DFT results

Compound	Functional	Minimum interfacial distance [Å]	Interface dipole [eV]
fcc Rh (111)/orthorhombic ScAlO3 (100) junction	r2SCAN+rVV10	2.08	0.93
I4/mmm Gd2BiO2(101) on Pmc21 AlGaN2(100) [wurtzite (11-20)]	r2SCAN+rVV10	1.76	-1.29
cubic LaTe (100)/cubic ZrO2 (111) junction	r2SCAN+rVV10	2.31	-0.30
fcc Pt (111)/orthorhombic LaGaO3 (110) junction	r2SCAN+rVV10	2.05	1.56